Calculated properties

amorphous Si<sub>2</sub>N<sub>2</sub>O with surface coverages of 1.7 nm⁻² for NH<sub>2</sub>, 3.4 nm⁻² for OH and 3.4 nm⁻² for NH, tricarbonyl(trimethylenemethane)ruthenium adsorbed, 1.18 nm² cell, gas at 10 Pa | transition-state theory on HSE06-D3(BJ)//r2SCAN+rVV10 (remark: not checked against measurements; one patch of a glass that a learned potential made; the slab has a lower form) | log10 of the equilibrium fractional coverage by the intact molecule, ignoring reactions (250 °C): -6.5
pristine Cu(111), tricarbonyl(2,3-dimethylbutadiene)ruthenium adsorbed on a full inhibitor layer of 3-hexyne (bound by hexyne → C6H9* + ½ H2; 2.7 per nm²), 1.48 nm² cell, gas at 10 Pa | transition-state theory on r2SCAN+rVV10 (remark: not checked against measurements; with estimated vibrations) | log10 of the equilibrium fractional coverage by the intact molecule, ignoring reactions (250 °C): -9.3
amorphous SiO<sub>2</sub> surface with an OH density of 4.1 nm⁻², triethylaluminium adsorbed, 1.45 nm² cell, gas at 10 Pa | transition-state theory on r2SCAN+rVV10 (remark: not checked against measurements; one patch of a glass that a learned potential made; the slab has a lower form) | log10 of the equilibrium fractional coverage by the intact molecule, ignoring reactions (250 °C): -4.3
bare Si(100) in the p(2×2) buckled-dimer reconstruction, SiH3Cl adsorbed, 1.18 nm² cell, gas at 10 Pa | transition-state theory on r2SCAN+rVV10 | log10 of the equilibrium fractional coverage by the intact molecule, ignoring reactions (250 °C): -7.3
hydroxylated m-ZrO<sub>2</sub>(-111) surface (4.5 bridging OH/nm²), dicarbonyl(methylcyclopentadienyl)(nitrosyl)molybdenum adsorbed, 1.33 nm² cell, gas at 10 Pa | transition-state theory on optB88-vdW//r2SCAN+rVV10 (remark: not checked against measurements) | log10 of the equilibrium fractional coverage by the intact molecule, ignoring reactions (250 °C): -5.5
amorphous Al<sub>2</sub>O<sub>3</sub> surface with an OH density of 7.2 nm⁻², pyridine adsorbed, 1.11 nm² cell, gas at 10 Pa | transition-state theory on ωB97M-V//r2SCAN+rVV10 (remark: not checked against measurements; includes a surface proton's move; one patch of a glass that a learned potential made; the slab has a lower form) | log10 of the equilibrium fractional coverage by the intact molecule, ignoring reactions (250 °C): -0.2
pristine W(110), HfCl4 adsorbed on a full inhibitor layer of benzaldehyde (bound by benzaldehyde → C7H5O* + ½ H2; 2.0 per nm²), less one molecule per cell,, 1.48 nm² cell, gas at 10 Pa | transition-state theory on rev-vdW-DF2//r2SCAN+rVV10 (remark: not checked against measurements; with estimated vibrations) | log10 of the equilibrium fractional coverage by the intact molecule, ignoring reactions (250 °C): 0.0
TiN(111) ending in a complete oxygen layer at the would-be nitrogen sites, with every third O atom bonded to H, trimethylaluminium adsorbed, 0.93 nm² cell, gas at 10 Pa | transition-state theory on rev-vdW-DF2//r2SCAN+rVV10 (remark: not checked against measurements) | log10 of the equilibrium fractional coverage by the intact molecule, ignoring reactions (250 °C): -1.8
pristine Mo(110), tetrakis(dimethylamido)molybdenum adsorbed on a full inhibitor layer of acetic acid (bound by AcOH → C2H3O* + O* + ½ H2; 3.9 per nm²), 1.54 nm² cell, gas at 10 Pa | transition-state theory on r2SCAN+rVV10 (remark: not checked against measurements; the adsorbed precursor is ionized, so this holds only at about one per cell; with estimated vibrations) | log10 of the equilibrium fractional coverage by the intact molecule, ignoring reactions (250 °C): -4.0
native oxide of tungsten, modeled as amorphous WO<sub>3</sub> with 4.1 OH per nm², MoO2Cl2 adsorbed on a full inhibitor layer of (dimethylamino)trimethylsilane (bound by SiMe3(NMe2) + H* → SiC3H9* + C2H7N; 2.7 per nm²), 1.46 nm² cell, gas at 10 Pa | transition-state theory on rev-vdW-DF2//r2SCAN+rVV10 (remark: not checked against measurements; one patch of a glass that a learned potential made; with estimated vibrations) | log10 of the equilibrium fractional coverage by the intact molecule, ignoring reactions (400 °C): -10.8
amorphous Si<sub>3</sub>N<sub>4</sub> film surface with NH<sub>2</sub> and NH site densities of 4.3 and 4.3 nm⁻², respectively, tricarbonyl(trimethylenemethane)ruthenium adsorbed on a full inhibitor layer of dichlorodimethylsilane (bound by SiMe2Cl2 + H* → SiC2H6Cl* + HCl; 2.6 per nm²), 1.16 nm² cell, gas at 10 Pa | transition-state theory on rev-vdW-DF2//r2SCAN+rVV10 (remark: not checked against measurements; one patch of a glass that a learned potential made; the slab has a lower form; with estimated vibrations) | log10 of the equilibrium fractional coverage by the intact molecule, ignoring reactions (250 °C): -9.7
TiC (100), bare, MoF6 adsorbed, 1.21 nm² cell, gas at 10 Pa | transition-state theory on r2SCAN+rVV10 (remark: not checked against measurements) | log10 of the equilibrium fractional coverage by the intact molecule, ignoring reactions (250 °C): 0.0
amorphous Ta2O5 with 4.7 OH per nm², H2O adsorbed on a full inhibitor layer of butanethiol (bound by BuSH + OH* → C4H9S* + H2O; 3.1 per nm²), 1.27 nm² cell, gas at 10 Pa | transition-state theory on rev-vdW-DF2//r2SCAN+rVV10 (remark: r2SCAN+rVV10 missed its lab check on layers' densities and losses; one patch of a glass that a learned potential made; the slab has a lower form) | log10 of the equilibrium fractional coverage by the intact molecule, ignoring reactions (250 °C): -5.4
pristine Ru(0001), (ethylcyclopentadienyl)(pyrrolyl)ruthenium adsorbed on a full inhibitor layer of acetylacetone (enol) (bound by Hacac → C5H7O2* + ½ H2; 2.5 per nm²), less one molecule per cell,, 1.57 nm² cell, gas at 10 Pa | transition-state theory on r2SCAN+rVV10 (remark: not checked against measurements; with estimated vibrations) | log10 of the equilibrium fractional coverage by the intact molecule, ignoring reactions (250 °C): -0.4
amorphous TiO<sub>2</sub> surface with an OH density of 4.1 nm⁻², H2O adsorbed on a full inhibitor layer of trimethoxy(propyl)silane (bound by Si(nPr)(OMe)3 + H* → SiC5H13O2* + CH4O; 2.0 per nm²), 1.46 nm² cell, gas at 10 Pa | transition-state theory on HSE06-D3(BJ)//r2SCAN+rVV10 (remark: r2SCAN+rVV10 missed its lab check on layers' densities and losses; one patch of a glass that a learned potential made; the reference surface relaxed to a lower form) | log10 of the equilibrium fractional coverage by the intact molecule, ignoring reactions (250 °C): -4.9
amorphous HfO<sub>2</sub> surface with an OH density of 6.7 nm⁻², tetrakis(dimethylamido)hafnium adsorbed on a full inhibitor layer of hexamethyldisilazane (bound by SiMe3(NHSiMe3) + H* → SiC3H9* + SiC3H11N; 2.5 per nm²), less one molecule per cell,, 1.19 nm² cell, gas at 10 Pa | transition-state theory on HSE06-D3(BJ)//r2SCAN+rVV10 (remark: not checked against measurements; one patch of a glass that a learned potential made; with estimated vibrations) | log10 of the equilibrium fractional coverage by the intact molecule, ignoring reactions (250 °C): -4.3